the aqueous cleavage of the Si-C bond of Si(CH3)(OH)2-CH3 (a cluster model of a low-k organosilicate) by F⁻, 3 further explicit waters, etchant at 1 mol/L, an alternative to the lowest path found, dissociative path; ωB97M-V/C-PCM//B3LYP-D4 (remark: this method missed its lab check; rough, as a constrained structure stands in for a saddle); ΔG‡ at 25 °C (maximum rise in G from the reactants or any prior minimum): 201.7 kJ/mol
reaction Si(OH)₃-OSi(CH₃)₃ + OH⁻ (aqueous Si–O cleavage, cluster model for silylated oxides or low-k films), extra explicit waters: 3, etchant: 1 M, mechanism: associative; LC-ωPBE-D3(BJ)/SMD//B3LYP-D4 (remark: this method missed its lab check); ΔG‡ at 25 °C (maximum rise in G from the reactants or any prior minimum): 55.2 kJ/mol; decadic logarithm of the Eyring–Polanyi rate per bond in s⁻¹ at 25 °C with etchant at 1 mol dm⁻³: 3.1
OH⁻ pathway for Si–O cleavage of the SiO_xN_y model cluster Si(OSiH₃)₂(NH₂)-OSiH₃ in water, extra explicit waters: 3, etchant: 1 M, mechanism: associative; r2SCAN-D4/SMD//B3LYP-D4 (remark: this method missed its lab check; probably overstates the barrier, as another protonated group would leave first); Gibbs free energy barrier at 25 °C (largest rise from the reactants or any preceding minimum, including off-path minima): 43.8 kJ/mol
peracetic acid (PAA) oxidation of the Si–Si bond of the Si model cluster Si(OH)₃–SiH(SiH₃)₂ in aqueous solution, 3 extra explicit H2O, [etchant] = 1 M, multistep oxidation pathway; LC-ωPBE-D3(BJ)/SMD//B3LYP-D4 (remark: this method missed its lab check); ΔG‡ at 25 °C (maximum rise in G from the reactants or any prior minimum): 84.4 kJ/mol; decadic logarithm of the Eyring–Polanyi rate per bond in s⁻¹ at 25 °C with etchant at 1 mol dm⁻³: -2.0
HF₂⁻-induced Si–O bond scission in Si(CH₃)F₂–OSiH₃ (low-k OSG cluster model) in aqueous solution, extra explicit waters: 3, etchant: 1 M, mechanism: associative; PBE0-D3(BJ)/SMD//B3LYP-D4 (remark: this method missed its lab check; the vibrations don't confirm a saddle); ΔG‡ at 25 °C (maximum rise in G from the reactants or any prior minimum): 57.4 kJ/mol; decadic logarithm of the Eyring–Polanyi rate per bond in s⁻¹ at 25 °C with etchant at 1 mol dm⁻³: 2.7
Ge-H bond cleavage in GeH₂(SiH₃)-H (SiGe cluster model) by aqueous NH₂O⁻, extra explicit waters: 3, etchant: 1 M, mechanism: associative; ωB97M-V/SMD//B3LYP-D4 (remark: this method missed its lab check; ωB97M-V's barriers for Ge and SiGe are far above those from measured etch rates); ΔG‡ at 25 °C (maximum rise in G from the reactants or any prior minimum): 122.8 kJ/mol; decadic logarithm of the Eyring–Polanyi rate per bond in s⁻¹ at 25 °C with etchant at 1 mol dm⁻³: -8.7; log k2 (Eyring, per bond, k2 in M⁻¹ s⁻¹, 25 °C, infinite dilution): -8.7
SiH₂(SiH₃)-H + CH3COOOH + HF reaction in water oxidizing the Si-H bond (silicon cluster model), 3 further explicit H2O molecules, [etchant] 1 M, preassociated, alternative path, multistep oxidation pathway; PBE0-D3(BJ)/SMD//B3LYP-D4 (remark: this method missed its lab check); ΔG‡ at 25 °C (maximum rise in G from the reactants or any prior minimum): 122.0 kJ/mol
aqueous Si–O cleavage of Si(OH)₃-OH by the H₃PO₄/H₃O⁺ pair, 3 extra explicit H2O, [preassociated etchant] = 1 M, associative mechanism; r2SCAN-D4/SMD//B3LYP-D4 (remark: this method missed its lab check); ΔG‡ at 25 °C (maximum rise in G from the reactants or any prior minimum): 54.2 kJ/mol; base-10 logarithm of the per-bond Eyring rate in s⁻¹ at 25 °C and a pre-associated etchant concentration of 1 mol L⁻¹: 3.3